Simulation summary

DFT (PBE) predicts that BaIr₂Sn₂ (#129) has a heat of formation of -0.4 eV per atom.

PET-MAD, on structures that it relaxed and DFT didn't gives an YCuIn(112̄1) slab (#189) (remark: on the YCu side of (11−21), nearest to Cu and Y) a ΔE‡(N₂* dissociation, MLIP//MLIP) of 0.91 eV and a co-adsorption energy of neighbouring N₂ fragments from a machine-learning interatomic potential at its own optimised geometries of -1.93 eV.